Computed values

Ir3InAl2 intermetallic [P4/mmm, tetragonal], (110) face, 8.4 Å thick by DFT-r2SCAN -> work function 4.96 eV